| Compound | Space group | System | Functional | Average DOS within approximately ±0.2 eV of the Fermi level [states/eV per atom] | Mean magnitude of the group velocity on the Fermi surface [10⁵ m/s] | E$_{strained}$ − E$_{unstrained}$ [meV per atom] | Direction-averaged in-plane stress σ$_{ip}$ (positive for tension) [GPa] |
|---|---|---|---|---|---|---|---|
| WPt$_3$ | I4/mmm | -0.75% biaxial strain in the (001) plane | r2SCAN meta-GGA | 0.615 | 4.819 | 1.868 | -2.863 |